## 3C-gallium phosphide, phosphorus-site oxygen (O<sub>P</sub>), charge 0, spin 1/2, about C3v symmetry, nucleus: P with 4 Ga at 2.36 Å, 5.95 Å from the atom with the most spin, mean of 3 alike
r²SCAN on HSE06 geometries results
remark: the isotropic part lacks core polarization
isotropic ³¹P hyperfine coupling a: 56.7 MHz
axial ³¹P hyperfine coupling b (A∥ = a + 2b): 5.28 MHz